Calculated properties

Formula	System	Functional	Remark	Energy of segregation from the centre of the film (negative if favourable) [eV per Zn]
free-standing (1̄11) slab of monoclinic (P21/c) Hf₀.₅Zr₀.₅O₂ with 6 cation layers	Hf and Zr in alternate planes, bare, doped with 1 Zn for Hf and 1 O vacancy per 44 Å² cell, dopants in the second cation layer	r²SCAN on r²SCAN+rVV10 geometries	the same calculation in r2SCAN+rVV10 missed its lab check	-0.424